LiCuInAlTeS3 in P1, no. 1; PET-OMAD-S+D3(BJ) (machine-learned potential); average volume per atom 21.2 A^3/atom
SrRhO3 in Imma, no. 74; GGA-PBEsol (remark: without LO-TO splitting); ω_max(Γ) 612 cm-1
V2SiMoC4 in P3m1; LAK (remark: doubtful: it includes the strain energy of another functional's geometry); E_f 0.11 eV per atom
VZn5 in Cmmm, no. 65; HSE; Debye temperature from elastic wave velocities 380.0 K